compound & space group & system & method & remark & result \\
\hline
trigonal SnSi₅C₄Ge₂ & P3m1 & - & r2SCAN & - & density of states within about 0.4 eV of the Fermi level 0.148 states/eV per atom \\
monoclinic CrVCN & Cm & - & PBEsol & not the ground state & density of states within about 0.4 eV of the Fermi level 0.831 states/eV per atom; largest spin moment on one atom 1.303 μB \\
tetragonal Fe₂CoMn & P4/mmm & - & PBEsol & doubtful & density of states within about 0.4 eV of the Fermi level 1.357 states/eV per atom; spin polarisation near the Fermi level -8.67 %; largest spin moment on one atom 2.211 μB \\
trigonal WZr₃S₂Se₆ & P3m1 & - & GFN1-xTB (tight binding) & doubtful: it relaxed to a cell whose proportions differ from the given one's by over 8% & density of states within about 0.4 eV of the Fermi level 0.420 states/eV per atom \\
CoAg2Al2 & R-3m & spins alternating (0001) planes & PBE & - & density of states within about 0.4 eV of the Fermi level 0.531 states/eV per atom; largest spin moment on one atom 0.631 μB; energy relative to the ferromagnetic start 6.35 meV per Co atom \\
orthorhombic ordered Pd₂Ge₀.₇₅Si₀.₂₅ & Pmm2 & at 8 GPa & r2SCAN & - & density of states within about 0.4 eV of the Fermi level 0.404 states/eV per atom \\
orthorhombic TaNbW₂Si₈ & Cmm2 & Cmm2-type order, 50% pairs of dissimilar atoms & PBEsol & - & density of states within about 0.4 eV of the Fermi level 0.247 states/eV per atom \\
tetragonal Nb₂MoRu₉ & P4/mmm & at 2 GPa & PBE & - & density of states within about 0.4 eV of the Fermi level 1.052 states/eV per atom \\
V2Mo2Ge3Si5 & Amm2 & - & LDA (VWN) & - & density of states within about 0.4 eV of the Fermi level 0.360 states/eV per atom \\
TiHf2NbO8 & Pmmm & - & LDA & doubtful & density of states within about 0.4 eV of the Fermi level 0.297 states/eV per atom \\
orthorhombic PdCo₁₁ & Pmm2 & at 10 GPa & PBEsol & - & density of states within about 0.4 eV of the Fermi level 0.971 states/eV per atom; spin polarisation near the Fermi level -42.70 %; largest spin moment on one atom 1.612 μB \\
orthorhombic ordered Ta₀.₂₅Nb₀.₇₅Co₃ & Pmm2 & -3.6% uniaxial strain parallel to [010] & PBE & - & density of states within about 0.4 eV of the Fermi level 1.048 states/eV per atom \\
orthorhombic SbB₇P₈ & Pmm2 & - & LDA & - & density of states within about 0.4 eV of the Fermi level 0.229 states/eV per atom \\
orthorhombic RuCo₄Si₁₀ & Immm & ε_biax = +0.75% in the (001) plane & PBE & - & density of states within about 0.4 eV of the Fermi level 0.424 states/eV per atom; energy relative to the unstrained cell 1.052 meV/atom; mean in-plane stress, positive in tension 1.560 GPa \\
orthorhombic MgNi₂AgGe₂ & Pmn2₁ & +3.38% [100]/[010] shear strain & PBEsol & - & density of states within about 0.4 eV of the Fermi level 0.390 states/eV per atom; energy relative to the unstrained cell 1.065 meV/atom; shear stress 0.656 GPa \\
TiTaSi4 & C2/m & -0.5% biaxial strain in the (001) plane & PBEsol & - & density of states within about 0.4 eV of the Fermi level 0.403 states/eV per atom; energy relative to the unstrained cell 0.567 meV/atom; mean in-plane stress, positive in tension -1.218 GPa \\
orthorhombic HfZr₂SiS₈ & Pmm2 & - & PBEsol & - & density of states within about 0.4 eV of the Fermi level 0.332 states/eV per atom \\
tetragonal VO & I4/mmm & - & RPBE & - & density of states within about 0.4 eV of the Fermi level 0.486 states/eV per atom; largest spin moment on one atom 2.059 μB \\
CuSeS & Pca21 & - & PBEsol+D3(BJ) & - & density of states within about 0.4 eV of the Fermi level 0.563 states/eV per atom \\
CoSi & Pnma & - & LDA & - & density of states within about 0.4 eV of the Fermi level 0.587 states/eV per atom; largest spin moment on one atom 0.000 μB \\
trigonal W₂Re₂SSe₇ & P3m1 & cell parameters taken from W₂Sn₂SSe₇ & revPBE & - & density of states within about 0.4 eV of the Fermi level 0.367 states/eV per atom \\
trigonal Ni₆AuCu₂Sn₃ & P3̄m1 & - & PBEsol & - & density of states within about 0.4 eV of the Fermi level 0.537 states/eV per atom \\
orthorhombic WMoAsP & Pmm2 & +4.5% uniaxial strain parallel to [010] & PBE & - & density of states within about 0.4 eV of the Fermi level 0.536 states/eV per atom; energy relative to the unstrained cell 25.00 meV/atom; uniaxial stress, positive in tension 10.86 GPa \\
orthorhombic GaAl₁₁ & Amm2 & - & PBEsol & - & density of states within about 0.4 eV of the Fermi level 0.387 states/eV per atom \\
TiNbO4 & Pmn21 & - & PBE & - & density of states within about 0.4 eV of the Fermi level 0.419 states/eV per atom \\
monoclinic Ta₂WMoS₈ & Cm & ε_biax = +2.4% in the (001) plane & r2SCAN & - & density of states within about 0.4 eV of the Fermi level 0.369 states/eV per atom \\
half-Heusler MnPdSb & F4̄3m & non-spin-polarized & LDA & doubtful & density of states within about 0.4 eV of the Fermi level 2.304 states/eV per atom \\
hexagonal Na₅LiSe₆ & P6̄2m & +1.6% uniaxial strain parallel to [001] & PBE+D3(BJ) & - & density of states within about 0.4 eV of the Fermi level 0.264 states/eV per atom \\
monoclinic Ta₃Nb₄C₇ & C2/m & cell parameters taken from Ta₃Nb₄N₇ & MS2 & - & density of states within about 0.4 eV of the Fermi level 0.306 states/eV per atom \\
hexagonal AgCdC₁₂ & P6/mmm & - & PBEsol & - & density of states within about 0.4 eV of the Fermi level 0.078 states/eV per atom \\
orthorhombic Hf₂WTiO₈ & Cmm2 & -1.2% uniaxial strain parallel to [001] & PBEsol & - & density of states within about 0.4 eV of the Fermi level 0.358 states/eV per atom; spin polarisation near the Fermi level 53.76 %; largest spin moment on one atom 1.031 μB; energy relative to the unstrained cell 1.799 meV/atom; uniaxial stress, positive in tension -3.728 GPa \\
trigonal ordered W₀.₅Mo₀.₅N & P3̄m1 & ε_biax = +1% in the (112̄0) plane & PBE & - & density of states within about 0.4 eV of the Fermi level 0.479 states/eV per atom; energy relative to the unstrained cell 4.453 meV/atom; mean in-plane stress, positive in tension 7.051 GPa \\